DFT results

formula & symmetry & case & theory & remark & log10 of the Na tracer diffusion coefficient (or its upper bound) at 600 K with 2% Na vacancies, from MD with a universal interatomic potential [cm²/s] & log₁₀ of the MD-simulated 600 K Na ionic conductivity σ (Na vacancy fraction 2%, universal MLIP, may be an upper limit) [S/cm] \\
\hline
K2NaMgH5 & P4/nmm & element: Na, temperature: 600, vacancies: 2 & PET-MAD, by classical dynamics & an upper limit & -5.35 & -1.07 \\